Computed values

Formula	Symmetry	Case	Functional	Remark	Work function [eV]
NbO4Ti(100)	No. 119	7.9 Å thick film	GGA-PBE	-	3.8
S2Zr	-	As_S in a sheet, in-plane strain ε_xx = ε_yy = +1%, 7.14% As	revPBE	-	6.1
C2NbTi(11-20)	No. 166	9.3 Å thick film	GGA-PBEsol	-	3.9
GeSSe	No. 156	two-dimensional crystal, 2 layers thick	PBE+D3	doubtful	5.9
CsCl-type GaIr(110)	No. 221	10.8 Å thick film	HSEsol	-	5.0
TiS	P63/mmc	(10-10) surface, 8.5 Å film	PBE+rVV10L	-	4.0
D019 Co3W(0001)	No. 194	8.2 Å thick film	GGA-PBE	-	5.1
L12 Pd3Sn(111)	-	11.5 Å thick film	SCAN	-	4.8
WMo5	C2/m	(100) surface, 15.4 Å film	r²SCAN	-	4.1
L12 LaSn3(111)	No. 221	8.2 Å thick film	PW91	-	3.8
C3Mo2Nb2Ta2(001)	No. 12	20.9 Å thick film	GGA-PBEsol	-	4.5
ordered SnSe0.5Te0.5(11-20)	No. 166	6.5 Å thick film	LAK	-	4.3
ILiNiO6(11-20)	No. 149	5.0 Å thick film	GGA-PBE	-	6.9
BrCo2P(11-20)	No. 187	9.6 Å thick film	GGA-PBEsol	-	5.3
Co	-	slab model of the (111) surface, t ≈ 10 Å, outermost Co atoms replaced with Ru	DFT-LDA	-	5.6
PtRh(110)	No. 123	5.8 Å thick film	GGA-PBE	-	5.4